DFT results

Formula, Symmetry, Theory, Result
Sc4Rh2Zn, R-3m, DFT (r2SCAN), formation energy from the elements -0.68 eV atom⁻¹
YCoSn2, "P-1, #2", DFT (r2SCAN), average QTAIM atomic volume of Y 17.1 Å³; average QTAIM atomic volume of Co 17.2 Å³; average QTAIM atomic volume of Sn 27.0 Å³